{"formula": "4H-silicon carbide", "sg": "P63mc, #186", "case": "nearest-neighbor Si_{C}–F_{i} pair, 4H polytype, charge 0, spin 1/2, on the hexagonal site of C, about Cs symmetry, nucleus: Si with 3 C at 1.84 to 1.91 Å, 1 F at 2.07 Å and 1 Si at 2.22 Å, 2.22 Å from the atom with the most spin", "xc": "PBEsol on HSE06 geometries", "remark": "this charge is never the stable one; the isotropic part lacks core polarization", "isotropic ²⁹Si hyperfine coupling a [MHz]": -33.0, "axial ²⁹Si hyperfine coupling b (A∥ = a + 2b) [MHz]": -11.4}